Simulation summary

Bi2OSF2 (110) surface in Pmc21, t_film = 10.3 Å / GGA-PBEsol / electron affinity 4.20 eV
PtSnHfS6, isolated sheet / r²SCAN / electron affinity 4.96 eV
Zn2Hg2CdSe5 (100) surface in I-4m2, t_film = 6.3 Å / r2SCAN+D4 / electron affinity 4.21 eV
RbMgBi in P4/nmm, (100) surface, 9.9 Å film / revTPSS / electron affinity 2.61 eV
ZrTiO4 in P-421m, (100) surface, 7.1 Å film / EV93 / electron affinity 4.20 eV
EuFCl in P4/nmm, (100) surface, 8.0 Å film / GGA-PBEsol / electron affinity 1.68 eV
CsScS2 in R3m, (11-20) surface, 9.6 Å film / MGGAC / electron affinity 1.67 eV
ScRbTe2 (11-20) surface in R-3m, t_film = 4.3 Å / HSE / electron affinity 2.57 eV
Ga2InB2Sb5 (11-20) surface in R3m, t_film = 8.2 Å / GGA-PBEsol / electron affinity 4.35 eV
Pt2Hf2S3Se5 in Cm, isolated sheet, N = 2 layers / MGGAC (remark: doubtful) / electron affinity 5.07 eV
PbSrSe2 (110) surface in P4/mmm, t_film = 12.3 Å / LDA / electron affinity 3.28 eV
CaTiF6 in Fm-3m, (001) surface, 16.5 Å film / optB86b-vdW / electron affinity 4.82 eV
Bi2SrO4 in R-3m, isolated sheet, 1-layer-thick film / HSE06+D3 / electron affinity 1.12 eV
BiAgBaTe3 (010) surface in P21/m, t_film = 9.0 Å / HLE16 / electron affinity 4.21 eV
indium sulfide (010) surface in P21/m, t_film = 13.6 Å / GGA-PBEsol / electron affinity 4.60 eV
Hg3ZnSe2Te2 in R3m, (11-20) surface, 6.6 Å film / r²SCAN / electron affinity 4.20 eV